According to G0W0 from r²SCAN, Y2ScH3Te3 [P63/mmc] has a minimum direct band gap E_g (G0W0 on r2SCAN) of 2.29 eV and an energy difference between the lowest direct and fundamental quasiparticle gaps (G₀W₀, r²SCAN starting point) of 0.00 eV.